DFT results

With r²SCAN shifted to the HSE06 gap + spin-orbit coupling, we obtain for PbInSeI [R3m] an ordinary refractive index at 589 nm of 3.82 and a refractive index n in the crystallographic c direction at λ = 589 nm of 4.08. Calculations on Ca2W2N5 [C2/m] with r2SCAN yield a T_vis of a 10 nm film of 72 %, a hyperbolic bandwidth of 0.57 eV and a ⟨ε2^inter⟩ (800–2500 nm) of 1.2. Calculations on Na6Fe2(CO3)4(SO4) [Fddd] with r²SCAN+U yield a net magnetic moment μ of 0.00 μ_B/atom. Calculations on La2MgAs2 [P4/mbm] with r²SCAN+rVV10 yield a reflectance dip wavelength of 460 nm and a dip reflectance of 36 %. Calculations on KLiMgBr4 [P2_1/m] with HSE06 yield a computed band gap Eg of 5.19 eV. With r²SCAN+rVV10, we obtain for CsTlZnI4 [P2_1/m] an electric field gradient (EFG) Vzz at cesium nuclei of 3.16 ×10²¹ V/m², an electric field gradient asymmetry η at the cesium nucleus of 0.50, an absolute value of eQV_zz/h at the cesium nucleus of 0.262 MHz, a position of the highest-frequency peak in the cesium NQR spectrum of 0.055 MHz, an electric field gradient (EFG) Vzz at thallium nuclei of 7.19 ×10²¹ V/m² and an electric field gradient asymmetry η at the thallium nucleus of 0.60. With r²SCAN+rVV10 shifted to the HSE06 gap, we obtain for Pb3GaCl7 [C2/m] a direct optical absorption onset E_onset at 1 μm⁻¹ of 4.34 eV, a computed absorption onset relative to the band gap of 0.35 eV, a direct optical absorption onset E_onset at 10 μm⁻¹ of 4.62 eV, a direct absorption coefficient at 589 nm of 0.00 per μm and a η_max of an ideal 0.5 μm thick solar cell (direct transitions only) of 0.0 %. Calculations on KAgCdS2 [P2/c] with r²SCAN+rVV10 yield a hole mass 8° off the bc-plane normal of 0.63 m_e, an effective mass of holes in the b direction of 1.3 m_e and a mh at 8° to [001] of 2.3 m_e. With r²SCAN+rVV10, we obtain for CeAg3Cl8 [R-3m] a plasma frequency ωp of 0.76 eV, an rms electron group velocity at EF of 0.94 ×10⁵ m/s, a product of electrical resistivity ρ and carrier mean free path λ of 89.3 ×10⁻¹⁶ Ω m², a smallest intraband plasma frequency of 0.46 eV, a maximum plasma frequency of 0.87 eV and a resistivity–mean free path product along the best axis of 68.9 ×10⁻¹⁶ Ω m². With r²SCAN + spin-orbit coupling, we obtain for BaTeF6 [C2/m] a magnitude of the valence-band spin splitting of 0.00 meV, a linear-in-k valence-band spin-splitting parameter of 0.00 eV Å, a spin-orbit split-off energy of the conduction band of 0.78 eV, a magnitude of the conduction-band spin splitting of 0.00 meV and a conduction-band spin-splitting constant α of 0.00 eV Å. With r2SCAN, we obtain for Ac2ScInS6 [P2_1/c] a ΔEf of -2.04 eV/atom. With r²SCAN+rVV10, we obtain for RbMgNpTe3 [Cmcm] a centre of gravity of the occupied Te 5s states with respect to the top of the valence band of -10.86 eV, a number of electrons in occupied 5p states per Te atom of 4.8 and a centre of gravity of the occupied Te 5p states with respect to the top of the valence band of -2.45 eV.